Calculated properties

[RPBE] Ir self-diffusion along the coincidence interface of Ir(111) with β-Si3N4(0001), matched at 25:3 surface cells, rotated by 30°, Si3N4 strained by 3.2% and 3.2% (remark: the same calculation in r2SCAN missed its lab check; an idealized interface): migration barrier of the Ir vacancy (along [-101]) = 2.21 eV, migration barrier of the Ir vacancy (along [1-21]) = 2.21 eV, migration barrier of the Ir self-interstitial (along [-101]) = 3.64 eV, migration barrier of the Ir self-interstitial (along [1-21]) = 3.64 eV
[PBEsol] Ir self-diffusion along the Σ11 (113)[1-10] symmetric tilt grain boundary in fcc Ir (remark: the same calculation in r2SCAN missed its lab check): migration barrier of the Ir vacancy (along [1-10]) = 1.15 eV, migration barrier of the Ir vacancy (along [33-2]) = 2.49 eV, migration barrier of the Ir self-interstitial (along [1-10]) = 0.93 eV, migration barrier of the Ir self-interstitial (along [33-2]) = 1.33 eV